Calculated properties

We ran PBEsol on LiNa$_{2}$BiCl$_{6}$ (space group R3) and found that its formation energy from the elements is -1.53 eV/atom.